formula	space group	case	functional	result	experiment
Br$_5$CsPb$_2$	Cmmm	-	r²SCAN+rVV10	mass per unit volume 5.13 g/cm3; decomposition energy (negative if stable) 67 meV/atom; cohesive energy per atom 3.08 eV atom⁻¹	-
F$_6$Rh	Im-3m	-	DFT (r2SCAN)	mass per unit volume 2.78 g/cm3; decomposition energy (negative if stable) 21 meV/atom; cohesive energy per atom 2.93 eV atom⁻¹	density 3.13 g/cm³ (cubic)
CaPb$_3$Sr$_5$	Imm2	-	DFT (r2SCAN)	mass per unit volume 4.78 g/cm3; decomposition energy (negative if stable) 44 meV/atom; cohesive energy per atom 2.86 eV atom⁻¹	-
AsPd$_8$Pt	C2/m	-	DFT-PBE	mass per unit volume 12.06 g/cm3; decomposition energy (negative if stable) 33 meV/atom; cohesive energy per atom 3.95 eV atom⁻¹; density of states at the Fermi energy 1.37 per eV per atom	-
IrLa$_2$Lu	Pnma	spin-restricted	DFT (r2SCAN)	mass per unit volume 9.06 g/cm3; cohesive energy per atom 5.36 eV atom⁻¹; density of states at the Fermi energy 1.037 per eV per atom	-
CuNiPd$_2$Te$_2$	P-4m2	-	DFT (r2SCAN)	mass per unit volume 9.46 g/cm3; cohesive energy per atom 3.69 eV atom⁻¹; density of states at the Fermi energy 0.52 per eV per atom	-
Li3TaS4	P-43m	-	r²SCAN+rVV10	mass per unit volume 2.54 g/cm3; decomposition energy (negative if stable) 101 meV/atom; cohesive energy per atom 4.48 eV atom⁻¹	-
Al$_3$In$_2$Li$_5$S$_{10}$	C2	-	DFT (r2SCAN)	mass per unit volume 2.64 g/cm3; decomposition energy (negative if stable) 5 meV/atom; cohesive energy per atom 3.98 eV atom⁻¹	-
FeTiO3	Cc	-	r²SCAN+U+rVV10	mass per unit volume 4.83 g/cm3	FeTiO3 (rhombohedral, R-3): density 4.72 g/cm³ (298 K)
Ge	P6$_3$/mcm	-	DFT-PBE	mass per unit volume 6.24 g/cm3; decomposition energy (negative if stable) 239 meV/atom; cohesive energy per atom 3.49 eV atom⁻¹; density of states at the Fermi energy 0.31 per eV per atom	Ge (diamond cubic, Fd-3m): density 5.323 g/cm³ (293 K); Ge (diamond, Fd-3m): cohesive energy 3.9 eV per atom
ClCrO	I4/m	-	r²SCAN+rVV10	mass per unit volume 3.82 g/cm3; cohesive energy per atom 4.61 eV atom⁻¹	ClCrO (Pmmn): density 3.5 g/cm³
I$_4$MnTl$_2$	Cmmm	-	r²SCAN+U	mass per unit volume 5.00 g/cm3; decomposition energy (negative if stable) 39 meV/atom	-
BaP$_2$PbS$_6$	Pc	-	r²SCAN+rVV10	mass per unit volume 4.05 g/cm3; decomposition energy (negative if stable) 7 meV/atom; cohesive energy per atom 4.06 eV atom⁻¹	-
Cs$_2$FeO$_4$Zn	I-4	-	r²SCAN+U	mass per unit volume 5.21 g/cm3; decomposition energy (negative if stable) 54 meV/atom; density of states at the Fermi energy 0.06 per eV per atom	-
B20 CoSi	-	-	r²SCAN+rVV10	mass per unit volume 6.90 g/cm3; cohesive energy per atom 5.41 eV atom⁻¹; density of states at the Fermi energy 0.141 per eV per atom	density 6.582 g/cm³ (X-ray)
BeN$_2$Zr	P3m1	-	DFT (r2SCAN)	mass per unit volume 5.00 g/cm3; decomposition energy (negative if stable) 186 meV/atom; cohesive energy per atom 6.13 eV atom⁻¹	-
B$_2$Co$_2$N$_3$Y$_3$	I4/mmm	-	DFT (r2SCAN)	mass per unit volume 6.26 g/cm3; cohesive energy per atom 6.17 eV atom⁻¹; density of states at the Fermi energy 0.20 per eV per atom	-
Ba$_5$CoMn$_3$O$_{11}$	R3m	-	DFT (r2SCAN)	mass per unit volume 5.34 g/cm3; cohesive energy per atom 5.20 eV atom⁻¹	-
BePt(CN)2	P42/mmc	-	DFT (r2SCAN)	mass per unit volume 6.34 g/cm3; decomposition energy (negative if stable) 270 meV/atom; cohesive energy per atom 5.84 eV atom⁻¹; density of states at the Fermi energy 0.04 per eV per atom	-
LuRhSn	P-62m	-	DFT (r2SCAN)	mass per unit volume 10.97 g/cm3; cohesive energy per atom 5.27 eV atom⁻¹; density of states at the Fermi energy 0.53 per eV per atom	-
FeH$_2$MnO$_4$	Fdd2	-	r²SCAN+U	mass per unit volume 4.40 g/cm3; decomposition energy (negative if stable) 26 meV/atom	-
LaSe2	P21/c	-	r²SCAN+rVV10	mass per unit volume 6.33 g/cm3; decomposition energy (negative if stable) -11 meV/atom; cohesive energy per atom 5.25 eV atom⁻¹	-
BaRhSi	P2$_1$3	-	r²SCAN+rVV10	mass per unit volume 6.17 g/cm3; decomposition energy (negative if stable) 98 meV/atom; cohesive energy per atom 5.03 eV atom⁻¹; density of states at the Fermi energy 0.78 per eV per atom	-
B$_2$BeF$_8$	I-42d	-	DFT (r2SCAN)	mass per unit volume 1.83 g/cm3; decomposition energy (negative if stable) 32 meV/atom; cohesive energy per atom 5.21 eV atom⁻¹	-
Gd2CSe	P63mc	-	DFT-PBE	mass per unit volume 8.03 g/cm3; cohesive energy per atom 5.54 eV atom⁻¹	-
Li3AlN2	Pn-3m	-	DFT (r2SCAN)	mass per unit volume 2.51 g/cm3; decomposition energy (negative if stable) 216 meV/atom; cohesive energy per atom 3.76 eV atom⁻¹	Li3AlN2 (cubic, Ia-3): density 2.33 g/cm³ (experimental)
FeRhV$_6$	Pm-3	-	DFT (r2SCAN)	mass per unit volume 7.43 g/cm3; cohesive energy per atom 4.99 eV atom⁻¹; density of states at the Fermi energy 0.638 per eV per atom	-
CoO	P63/mmc	-	r²SCAN+U	mass per unit volume 6.39 g/cm3; decomposition energy (negative if stable) 81 meV/atom	CoO (phase not stated): density 6.45 g/cm³ (cubic)
InIrZn$_2$	Fm-3m	-	DFT (r2SCAN)	mass per unit volume 11.80 g/cm3; decomposition energy (negative if stable) 278 meV/atom; cohesive energy per atom 3.11 eV atom⁻¹; density of states at the Fermi energy 0.34 per eV per atom	-
BaCl$_6$Mn	R-3	-	DFT-PBE	mass per unit volume 3.14 g/cm3; decomposition energy (negative if stable) 26 meV/atom; cohesive energy per atom 3.31 eV atom⁻¹	-
Tl2AgVS4	C2/c	-	r²SCAN+rVV10	mass per unit volume 5.74 g/cm3; decomposition energy (negative if stable) -18 meV/atom; cohesive energy per atom 3.79 eV atom⁻¹	-
BaC$_2$O$_6$Pb	R3m	-	r²SCAN+rVV10	mass per unit volume 5.67 g/cm3; decomposition energy (negative if stable) 16 meV/atom; cohesive energy per atom 5.78 eV atom⁻¹	-